Simulation summary

5-coordinated surface site of ScF3 (100), reaction Sc(NH2)* + 2 F* → Sc vacancy + ScF2(NH2)(g) at a top Sc atom (originally bonded to 5 F), simulation cell with a 1.62 nm² cross-section parallel to the surface by HSE06-D3(BJ)//r2SCAN+rVV10 (remark: not checked against measurements; includes a rearrangement of the surface; the vacancy's form may be peculiar to r2SCAN+rVV10) -> etch product desorption energy 6.03 eV
(110) surface of CuCl, reaction Cu(CH3CN)* + Cl* → Cu vacancy + CuCl(CH3CN)(g) at a top Cu atom (originally bonded to 3 Cl), simulation cell with a 1.60 nm² cross-section parallel to the surface by ωB97M-V//r2SCAN+rVV10 (remark: not checked against measurements; the whole slab distorted, so it may not be the real surface) -> etch product desorption energy 1.83 eV
β-ZrF4(100) decorated with a single ZrF4 unit, reaction Zr(HCOO)2* + 2 F* → ZrF2(HCOO)2(g) at the added Zr atom (originally bonded to 6 F), simulation cell with a 1.54 nm² cross-section parallel to the surface by RPBE//r2SCAN+rVV10 (remark: not checked against measurements) -> etch product desorption energy 0.05 eV
(111) surface of BaF2, reaction Ba(CH3)2* → Ba vacancy + Ba(CH3)2(g) at a top Ba atom (originally bonded to 7 F), simulation cell with a 1.48 nm² cross-section parallel to the surface by RPBE//r2SCAN+rVV10 (remark: not checked against measurements) -> etch product desorption energy 3.47 eV
clean MgO(100) surface, reaction MgCl2(en)* + 2 H* (on O) → Mg vacancy holding 2 H + MgCl2(en)(g) (en = ethylenediamine) at a top Mg atom (originally bonded to 5 O), simulation cell with a 1.41 nm² cross-section parallel to the surface by HSE06-D3(BJ)//r2SCAN+rVV10 (remark: not checked against measurements; a state may be metastable) -> etch product desorption energy 3.23 eV
MnCl2(10-14), reaction Mn(CH3COO)* + Cl* → Mn vacancy + MnCl(CH3COO)(g) at a top Mn atom (originally bonded to 5 Cl), 1.58 nm² cell by HSE06-D3(BJ)//r2SCAN+rVV10 (remark: not checked against measurements) -> etch product desorption energy 3.05 eV
(001) surface of SnF4, reaction Sn(CH3COO)4* → Sn vacancy + Sn(CH3COO)4(g) at a top Sn atom (originally bonded to 6 F), simulation cell with a 1.65 nm² cross-section parallel to the surface by HSE06-D3(BJ)//r2SCAN+rVV10 (remark: not checked against measurements) -> etch product desorption energy 3.89 eV
GaF3(01-12) surface with one added formula unit of GaF3, reaction GaI* + 2 F* → GaF2I(g) at the added Ga atom (originally bonded to 6 F), simulation cell with a 2.01 nm² cross-section parallel to the surface by HSE06-D3(BJ)//r2SCAN+rVV10 (remark: not checked against measurements) -> etch product desorption energy 2.42 eV